Computed values

Formula	Space group	Case	Method	Remark	Result
wurtzite GaN	P63mc	-	a search for surface states (r²SCAN)	may differ on a face or cut of like energy	calculated in-gap extent of unoccupied surface states below the bulk CBM 0.18 eV; calculated energy by which filled surface states extend into the bandgap 0.10 eV; calculated total extent of surface states into the band gap 0.27 eV
ZrNb2Al4	I4/mmm	-	r2SCAN	-	bulk modulus B0 137 GPa
ZnAlAsS	R3m	-	r2SCAN	-	V/N 21.2 A^3/atom
SrMg2Ga2N4	P4/m	(120)-oriented surface	r2SCAN	-	surface energy γ 1.19 J m⁻²
CuGa2AsS2	I-4m2	-	r2SCAN	-	bulk modulus B0 80 GPa
Ho8Cr7O28(NO4)	I222	-	HSEsol	-	volumetric mass density 6.20 g cm⁻³; energy relative to the most stable decomposition products 36 meV atom⁻¹
CsPr(CO3)2	C2/c	-	HSE06	4f levels left out	calculated direct band gap 6.00 eV
Lu2Ni21B6	Fm-3m	(111) surface, no spin	RPBE	-	surface energy γ 1.78 J m⁻²